Si0.5Ge0.5(100)-(2×1), with one Cl on each dimer atom, etch step (*Si)GeCl3 + *Ge-Cl → *Si + *Ge + GeCl4(g) (GeCl4 leaving, with a neighbour's Cl; once the site has reacted with 2 Cl2), at the Ge that starts bonded to Cl at 2.18, Cl at 2.18, Cl at 2.19, Cl at 2.78 and Si at 2.53 Å, whose 2.53 Å bond breaks, 1.22 nm² cell by r2SCAN+rVV10 (remark: includes the strain of a crowded layer; one random arrangement of the alloy; the saddle covers only a later part of the step) -> zero-point correction to the activation barrier (from the start of the path) -0.01 eV
amorphous SiO$_{2}$ surface carrying 4.1 × 10¹⁴ OH/cm², band of the bend of OH bonded to Si (mixed with the Si-O stretch of OH bonded to Si; motion of the slab's own bonds; the 3rd highest in wavenumber of 3 such; 2 modes per cell) at the reacting site before the step O-H* + SiMe3(OMe) → O-SiMe2(OMe)* + CH4, A$_{cell}$ = 1.5 nm² by PBEsol (remark: not checked against measurements; one small patch, and a learned potential made the glass; rough, from few k-points) -> infrared intensity (per cell, summed over both in-plane directions) 960 km/mol
Me3Ga on the clean (110) face of GaP, intact molecule, surface coverage 0.80 nm^-2 by RPBE-D3//r2SCAN+rVV10 (remark: the same calculation in r2SCAN+rVV10 missed its lab check; at best metastable, as a reacted form is lower in r2SCAN+rVV10) -> adsorption energy (negative if bound) -0.82 eV
amorphous In-Zn oxide (In:Zn = 1:5), O atom (bonded to 2 In and 1 Zn; 3.94 Å from the defect) at interstitial H (charge -1; as a hydroxyl; nearest metals Zn at 2.4 Å, Zn at 2.4 Å, In at 2.6 Å, Zn at 2.7 Å and In at 2.9 Å) by r2SCAN (remark: such values missed their lab check; a learned potential made the glass; it may ionize in a larger cell; metals trap two of the electrons, and in HSE06 such forms are almost never as stable as charge +1) -> quadrupole coupling C_Q of ¹⁷O 4.66 MHz, field-gradient asymmetry η 0.57
wurtzite-phase ZnO(0001) after fluorination, with 5.6 bridging F per nm², etch step *ZnF + *O + HF(g) + HF(g) → *ZnF-F + *O-H + HF(g), where F is shared with Zn and Zn (HF splitting its H-F bond over ZnF and O, with a second HF as the proton's relay), before the step, one O at the site has bonded Zn neighbors at 1.95, 2.01, 2.04 and 2.05 Å, simulation cell area 1.08 nm² by RPBE//r2SCAN+rVV10 (remark: not checked against measurements; the polar slab has an unscreened field) -> reaction energy (from the separated reactants to the separated products) -0.22 eV
amorphous InGaZnO4 with 6.9 OH per nm², band of the bend of OH bonded to Ga and Hf (the higher in wavenumber of 2 such; one mode per cell) at the reacting site after the step O-HfCl3* + H2O → O-HfCl2(OH)* + HCl (earlier: HfCl4 binds at O-H and loses Cl as HCl), 1.2 nm² cell by PBEsol (remark: not checked against measurements; one small patch, and a learned potential made the glass; other bonds also changed, which the equation doesn't show; the product may have lower forms; rough, from few k-points) -> infrared intensity (per cell, summed over both in-plane directions) 400 km/mol
dissociation of adsorbed HCHO to adsorbed HCO and H on Ir(111) with 3.1 preadsorbed acetylacetonate ligands per nm², 1.61 nm² cell, acac: acetylacetonate by rev-vdW-DF2 (remark: this method missed its lab check on clean surfaces' barriers; the layer rearranges into a higher form than its reference, and a lower one may exist; the layer has a lower arrangement that the search missed; the search may have missed a lower arrangement of the layer; the saddle is mainly another motion than the bond's breaking) -> activation barrier from the adsorbed reactant 0.10 eV
gaseous BMe(AsH3), name: (arsine)(methyl)boron by binary-encounter-Bethe (BEB) theory on G0W0 levels//ωB97X-D3(BJ) (remark: not checked against measurements; a ground state's spin is unsure) -> electron-impact ionization rate coefficient (Maxwellian electrons, kT = 2 eV) 6.9e-16 m³/s, electron-impact ionization rate coefficient (Maxwellian electrons, kT = 3 eV) 4.2e-15 m³/s, electron-impact ionization rate coefficient (Maxwellian electrons, kT = 5 eV) 2.2e-14 m³/s, electron-impact ionization rate coefficient (Maxwellian electrons, kT = 10 eV) 9.7e-14 m³/s